[r2SCAN with HSE06 band edges] hafnium oxide in Pca2_1, Mn_Hf center (remark: a charge may not be stable; less sure for a partly filled d or f shell; the host's gap may be too narrow; this method missed its lab check): trap level E_t − E_v (+/0) = 0.81 eV, trap depth E_c − E_t (+/0) = 5.27 eV
[r2SCAN+rVV10 + spin-orbit coupling] isolated lithium adatom on an unsupported 2H-MoS2 monolayer (remark: depends on the cell's size; a carrier spreads over the cell; such values missed their lab check): trap level E_t − E_v (+/0) = 1.33 eV, trap depth E_c − E_t (+/0) = 0.40 eV, position of the +1/0 defect transition level relative to E_vac = -4.80 eV
[DD-RSH-CAM] alpha-alumina, B_O center (remark: an unsure finite-size correction; the host's gap may be too wide): trap level E_t − E_v (5+/3+) = 3.77 eV, trap depth E_c − E_t (5+/3+) = 6.21 eV
[PBEsol on r2SCAN geometries] additional molybdenum atom in an a-C:H matrix with 36 atomic percent hydrogen, mean over the most stable site of each cell (remark: not checked against measurements; the glass is a bond-switching model; an electronic state is unsure): trap level E_t − E_v (+/0) = 0.21 eV
[r2SCAN+rVV10] intralayer H interstitial in free-standing monolayer 2H-WS2 (remark: the same atoms are lower as another defect; such values missed their lab check): trap level E_t − E_v (+/0) = 1.36 eV, trap depth E_c − E_t (+/0) = 0.62 eV, position of the +1/0 defect transition level relative to E_vac = -4.59 eV
[HISS] zinc blende SiGe in F-43m, Re_Si center, chemically ordered alloy, total spin moment of 1 μ_B in the 0 charge state and 0 μ_B in the -1 charge state (remark: this method missed its lab check): trap level E_t − E_v (0/-) = 0.69 eV, trap depth E_c − E_t (0/-) = 0.66 eV
[hybrid DFT (HSE06)] substitutional defect Bi_O in an unsupported BiOCl sheet one monolayer thick (remark: the same atoms are lower as another defect; such values missed their lab check): trap level E_t − E_v (+/-) = 2.32 eV, trap depth E_c − E_t (+/-) = 1.45 eV, position of the +1/-1 defect transition level relative to E_vac = -5.86 eV
[r2SCAN+rVV10] Fe on Se's site in free-standing monolayer 2H-WSe2 (remark: such values missed their lab check): trap level E_t − E_v (+/0) = 0.54 eV, trap depth E_c − E_t (+/0) = 1.16 eV, position of the +1/0 defect transition level relative to E_vac = -4.80 eV, trap level E_t − E_v (0/-) = 1.54 eV, trap depth E_c − E_t (0/-) = 0.16 eV, position of the 0/-1 defect transition level relative to E_vac = -3.81 eV
[DD-RSH-CAM] polar orthorhombic zirconia, N_O center, Wyckoff 4a site, coordinated by 3 Zr and 1 O, mean neighbour distance 2.23 Å (remark: a charge may not be stable; this method missed its lab check): trap level E_t − E_v (0/-) = 2.87 eV, trap depth E_c − E_t (0/-) = 3.60 eV
[r2SCAN+rVV10] isolated indium adatom on an unsupported 2H-MoSe2 monolayer (remark: the carrier is lower when delocalised; such values missed their lab check): trap level E_t − E_v (0/-) = 2.03 eV, trap depth E_c − E_t (0/-) = -0.46 eV, position of the 0/-1 defect transition level relative to E_vac = -3.55 eV
[DD-RSH-CAM] InAl7N8 in Cm, Sb on Al's site, an ordered alloy, on the 2a site with 4 N neighbours at a mean 1.91 Å (remark: a charge may not be stable): trap level E_t − E_v (-/2-) = 5.11 eV, trap depth E_c − E_t (-/2-) = 0.11 eV
[r2SCAN+rVV10] double Se vacancy on adjacent sites, one on each face of the sheet, in unsupported monolayer 1T-PtSe2 (remark: such values missed their lab check): trap level E_t − E_v (+/0) = 0.20 eV, trap depth E_c − E_t (+/0) = 1.37 eV, position of the +1/0 defect transition level relative to E_vac = -5.75 eV, trap level E_t − E_v (0/-) = 1.27 eV, trap depth E_c − E_t (0/-) = 0.30 eV, position of the 0/-1 defect transition level relative to E_vac = -4.68 eV
[hybrid DFT (HSE06)] rhombohedral yttrium oxyfluoride, Gd_Y center (remark: the host's gap may be too narrow; 4f levels left out): trap level E_t − E_v (3+/2+) = 0.46 eV, trap depth E_c − E_t (3+/2+) = 6.17 eV
[DFT (r2SCAN)] c-silicon, B_Si–Fe_i pair, most stable geometry for each charge state (remark: one charge would lose its carrier to a band): trap level E_t − E_v (+/0) = -0.14 eV, pressure coefficient of the energy separation from the VBM up to the (+1/0) level = -12 meV/GPa, ∂(E_CBM − ε(+1/0))/∂P = -6 meV/GPa
[DD-RSH-CAM] rhombohedral antimony telluride, C_Sb center (remark: an unsure finite-size correction; spin-orbit coupling matters here, and is left out; a charge may not be stable; this method missed its lab check): trap level E_t − E_v (+/0) = 0.01 eV, trap depth E_c − E_t (+/0) = 0.27 eV, trap level E_t − E_v (0/-) = 0.13 eV, trap depth E_c − E_t (0/-) = 0.15 eV
[G₀W₀@r2SCAN + r2SCAN relaxation energies] 4H-silicon carbide, Na_C center, site 2b, first coordination shell 4 × Si, average site–Si distance 1.88 Å (remark: a lower state may be missing; the host's gap may be too narrow; not converged with the cell's size; not checked against measurements): trap level E_t − E_v (2+/+) = 1.67 eV